Simulation summary

Pd2Ge (I4/mmm) by r²SCAN => Ge quadrupolar coupling magnitude 19.2 MHz, highest pure quadrupole resonance frequency of germanium 3.20 MHz
IrWSe4 (Cm) by r²SCAN+rVV10 => E_f -0.4 eV atom⁻¹
La3Cu2In7 (R-3m) by r²SCAN => volume-specific absorption cross-section σ_abs/V of a small sphere in H₂O (400–700 nm) 13 μm²/μm³, volume-specific absorption cross-section σ_abs/V of a small sphere in H₂O (700–1350 nm) 3.5 μm²/μm³
SrCaCuSi3 (Fmmm) by r²SCAN => real part ε_1 of the complex permittivity for 633 nm light 10, Im(ε) at 633 nm 13